formula  space group  case  functional  remark  result
amorphous SiO2 (1.4 free OH nm⁻²)  -  one impact of a neutral 50 eV Ar atom, θ = 30°, impact parameters 1.65 Å to O at 0.6 Å below the top and 1.90 Å to Si at 1.2 Å below the top, T = 0 K, snapshot at maximum force on the projectile  DFT (r2SCAN)  not checked against measurements; one trajectory, not a mean; a learned potential made the glass  potential energy relative to the slab at rest and the projectile at infinity 22.39 eV
α-alumina  -  complex of a C-on-Al substitution and a Si-on-Al substitution, charge +1, spin 1/2, about C3 symmetry, nucleus: O with 1 C at 1.39 Å and 3 Al at 1.97 to 2.17 Å, 1.39 Å from the atom with the most spin, mean of 3 alike  r2SCAN on HSE06 geometries  in a test radical the isotropic part was over 25% off the all-electron value  ¹⁷O Fermi contact term -22.4 MHz; anisotropic ¹⁷O hyperfine coupling constant b (A∥ = a + 2b) -13.6 MHz
a single Zn adatom on bare tetragonal W2N(001), of the β-Mo2N type  -  unreacted with the surface  DFT (PBEsol)  the same calculation in r2SCAN+rVV10 missed its lab check; the surface is metastable, as it has a lower form  adsorption energy relative to the isolated gas-phase atom (positive = exothermic) 2.01 eV
polar orthorhombic hafnium oxide  Pca2_1, no. 29  complex of a Si-on-Hf substitution and an O self-interstitial, charge -1, spin 1/2, about C1 symmetry, nucleus: Hf with 8 O at 2.12 to 2.44 Å, 2.26 Å from the atom with the most spin  DD-PBE0 on HSE06 geometries  this charge is never the stable one; the electron may be partly the host's own; the isotropic part lacks core polarization  ¹⁷⁷Hf Fermi contact hyperfine interaction -17.0 MHz; dipolar ¹⁷⁷Hf hyperfine coupling constant T (A∥ = a_iso + 2T) -0.88 MHz
shorted capacitor of polar (Pca21) ZrO2 (001) on Ti-ended TiN(111) and under Mo(110)  -  8 cation planes thick, rock-salt TiN and bcc Mo strained to fit the film, abrupt single-domain model, polarization counted from cubic fluorite  LDA on r2SCAN+rVV10 geometries  not checked against measurements; a band edge is near the Fermi level in r2SCAN+rVV10, so carriers may spill into the film; electrons in the film probably pin an interface's barrier; such voltages were far off in lab checks, mostly with the wrong sign  built-in voltage (ΦBn,top − ΦBn,bottom)/q at D = 0 0.75 V
Ru(0001), with a quarter layer of O in hcp hollows (2×2)  -  band of the C-H stretch of CH bonded to two C and Ru (10 modes per cell) at the reacting site after the step RuCp2 → Ru(C5H5)* + C5H5*, 1.0 nm² supercell  r2SCAN+rVV10  the product may have lower forms  bond length averaged over the stretching bonds 1.082 Å; longitudinal interatomic force constant (Cartesian IFC) of the bond 33.4 eV/Å²
Si-H bond oxidation by aqueous ClO⁻ (SiGe cluster model Si(GeH3)3-H)  -  with 3 extra water molecules treated explicitly, 1 mol L⁻¹ etchant, oxidation via a multistep mechanism  PBE0-D3(BJ)/SMD//B3LYP-D4  this method missed its lab check; only the oxidant's O transfer was searched, and its Cl transfer may be much faster  ΔG‡ at 25 °C (maximum rise in G from the reactants or any prior minimum) 79.1 kJ/mol; decadic logarithm of the Eyring–Polanyi rate per bond in s⁻¹ at 25 °C with etchant at 1 mol dm⁻³ -1.1
non-crystalline Ga-Zn oxide of metal composition Ga:Zn = 2:1  -  O atom (bonded to 1 Ga and 2 Zn at 1.81 to 2.01 Å), pristine, quenched model 4  DFT (r2SCAN)  such values missed their lab check; a learned potential made the glass  C_Q (e²qQ/h) of ¹⁷O 5.44 MHz; EFG tensor asymmetry 0.31
Si(100)-(2×1) surface with all dimers doubly occupied by Br (one per dimer atom)  -  one impact of a neutral 25 eV Cl atom, perpendicular incidence, path 0.93 Å from Br lying 2.1 Å above the top and 0.70 Å from Si lying at the top itself, slab temperature 0 K, depths referenced to the highest host atom, positive downward  r2SCAN molecular dynamics  one trajectory, not a mean  projectile nearest-neighbour distance after 30.4 fs 1.79 Å; projectile nearest-neighbour distance after 37.9 fs 2.54 Å; projectile nearest-neighbour distance after 76.6 fs 2.03 Å; projectile nearest-neighbour distance after 209.7 fs 2.73 Å; projectile nearest-neighbour distance after 321 fs 2.17 Å; projectile nearest-neighbour distance after 429 fs 1.96 Å
Ga2O3 in the amorphous phase  -  Ga atom (bonded to 4 O; 2.88 Å from the defect) at an O vacancy (charge +2; the missing O was bonded to 3 Ga; nearest metals Ga at 1.9 Å, Ga at 2.2 Å, Ga at 2.9 Å, Ga at 3.0 Å and Ga at 3.2 Å)  DFT (r2SCAN)  not checked against measurements; a learned potential made the glass; includes a lasting rearrangement of the glass; without the cell's charged background, about 0.2 eV higher per unit of positive charge; with the core hole its sign may differ  initial-state Ga 1s core-level binding energy shift relative to the Ga average in the defect-free film 0.79 eV; Ga 1s binding energy shift in the initial-state approximation, relative to the same atom without the defect 0.12 eV
InAl7N8  Cm  Pd on Al's site, an ordered alloy, on the 2a site with 4 N neighbours at a mean 1.91 Å  DD-RSH-CAM  -  emission FWHM at room temperature for electron capture in charge state 0 0.52 eV
Lu-substituted Pbca ZrO2 (antipolar orthorhombic), Lu/(all cations) = 6.25%, compensating O vacancy site fraction = 1.56%  -  epitaxially strained to the (111) plane of the polar phase at 0% biaxial strain, in its own lowest-energy orientation, single Zr30Lu2O63 SQS  DFT (r2SCAN)  not checked against measurements  ΔE relative to the polar Pca2_1 film -6.2 meV per formula unit
non-crystalline In-Zn oxide of metal composition In:Zn = 1:1  -  O vacancy holding one H (charge 0; as H on metal; the missing O was bonded to 3 In; nearest metals In at 2.0 Å, In at 2.3 Å, Zn at 2.8 Å, In at 2.8 Å and Zn at 3.2 Å)  LAK on r2SCAN geometries  not checked against measurements; a learned potential made the glass; it may ionize in a larger cell; this form is never the stable one in HSE06  second-moment width √M2 of the full In, Ga and H ESR hyperfine envelope 313.1 mT; standard deviation of the full EPR spectrum due to In, Ga and H hyperfine splittings excluding the largest-contributing nucleus 12.6 mT; participation ratio (PR) of the spin density as a fraction of a roughly 160-atom cell 0.050
hafnium silicate  I4_1/amd, no. 141  complex of a F-on-O substitution and a P-on-Si substitution, charge +1, spin 1/2, about Cs symmetry, nucleus: P with 3 O at 1.54 Å, part of the defect and with the most spin  hybrid DFT (HSE06)  this charge is never the stable one; the isotropic part lacks core polarization  ³¹P isotropic hyperfine interaction a_iso 2443 MHz; dipolar ³¹P hyperfine coupling T (A∥ = A_iso + 2T) 174 MHz
non-crystalline In-Zn oxide of metal composition In:Zn = 1:2  -  Zn atom (bonded to 4 O; 3.58 Å from the defect) at an O vacancy holding two H (charge +2; as one H on metal and a hydroxyl; the missing O was bonded to 2 In and 2 Zn; nearest metals Zn at 1.9 Å, In at 2.4 Å, Zn at 2.7 Å, In at 2.7 Å and Zn at 3.1 Å)  DFT (r2SCAN)  not checked against measurements; a learned potential made the glass; without the cell's charged background, about 0.2 eV higher per unit of positive charge; with the core hole its sign may differ  initial-state Zn 1s core-level binding energy shift relative to the Zn average in the defect-free film 0.10 eV; Zn 1s binding energy shift in the initial-state approximation, relative to the same atom without the defect 0.11 eV
titanium monosilicide  Pnma, no. 62  dissolved Be, Δμi ≤ 0 and vacancy E_f ≥ 0 as the only bounds on the rich limits, no limits from other compounds  DFT (r2SCAN)  this method missed its lab check  Q (V_Si mechanism, equilibrium, Ti-rich, from the most stable site) 4.11 eV; activation energy for Si-vacancy-mediated diffusion at equilibrium under Si-rich conditions, referenced to the most stable site 5.72 eV
H-covered Ge(100)-p(2×1) with all dimers doubly occupied (one H per dimer Ge)  -  Cl atom (bonded to Ge of the surface; one of 2 alike) of reacted Cl2 (split into 2 × Cl (on Ge)), surface coverage 0.78 nm⁻²  r2SCAN ΔSCF on r2SCAN+rVV10 geometries  not checked against measurements; other products may be lower  Cl 2p3/2 binding energy minus that of Cl bonded to Cl in gaseous Cl2 -4.73 eV; initial-state Cl 2p3/2 CLS vs Cl bonded to Cl in Cl2(g) -2.05 eV; core-hole relaxation part of ΔEB(Cl 2p3/2) w.r.t. Cl bound to a neighbouring Cl in gas-phase Cl2 -2.68 eV
Fe on Ga's site with added H near the interface of Si3N4 on the polar faces of GaN  -  interface 1 (Si3N4 on Ga-polar GaN(0001)), 3.2 Å into the GaN  hybrid DFT (HSE06)  one site in one model; not checked against measurements  H binding energy (positive if bound) relative to interstitial H 4.9 Å into GaN, Fermi level at the GaN VBM -0.08 eV
non-crystalline InGaZnO4 carrying 6.9 OH per nm² of surface  -  surface In atom (bonded to 4 O; 4.3 Å below the adsorbate-free surface's top heavy atom) beside the adsorbed product of the step O-H* + O-AlMe(OiPr)* → (O)2Al(OiPr)* + CH4 (earlier: AlMe2(OiPr) monomer binds at O-H and loses Me as CH4), surface coverage 0.86 nm⁻²  r2SCAN+rVV10  one small patch, and a learned potential made the glass; the surface is metastable, as it has a lower form; the product may have lower forms  d_min(In–O) 2.02 Å; In-O bond length (max) 2.12 Å
N2O(ads) on Ir(111) precovered with cyclopentadienyl (Cp) groups at 1.9 per nm²  -  1.61 nm² surface supercell  rev-vdW-DF2  the layer rearranges into a lower form than its reference  total net Bader charge summed over the adsorbate atoms -0.79 e; ΔWF on adsorption 0.30 eV; upper end of the adsorbate's harmonic vibrational spectrum 1497 cm^-1
a single F adatom on monolayer MoSe2  -  -  r2SCAN+rVV10  -  nearest-neighbor Se distance at the lowest-energy site 1.98 Å; zad − z_top(clean) at the lowest-energy site 1.73 Å; Bader charge q in the most favorable site -0.59 e; absolute Hirshfeld spin moment of the adatom at its most stable site 0.26 Bohr magnetons
SiBrI3 on the Si-terminated ZrSi2(021) surface (axes c < a < b)  -  -  detailed balance with unit sticking on rev-vdW-DF2  this method missed its lab check on binding energies; an adsorbed state has a lower form, perhaps behind a barrier; some starts fell apart, so it may be short-lived  common logarithm of the desorption rate coefficient k_des in s⁻¹ at 200 °C 6.9; common logarithm of the desorption rate coefficient k_des in s⁻¹ at 300 °C 8.5; common logarithm of the desorption rate coefficient k_des in s⁻¹ at 400 °C 9.6
fluorite calcium fluoride  -  Pd interstitial, μi = μi(pure element) for every species  r2SCAN with HSE06 band edges  a lower state may be missing; not checked against measurements  E_form (EF at midgap) 4.33 eV; thermodynamically stable charge state at EF = E_VBM + Eg/2 1 e
the aqueous cleavage of the Si-O bond of Si(CH3)(OH)2-OSiH3 (a cluster model of a low-k organosilicate) by water  -  no further explicit waters, etchant at 1 mol/L, associative path  PBE0-D3(BJ)/SMD//B3LYP-D4  this method missed its lab check  ΔG‡ at 25 °C (maximum rise in G from the reactants or any prior minimum) 148.3 kJ/mol; log10 of the Eyring rate constant per bond (s⁻¹) in pure water at 25 °C -13.2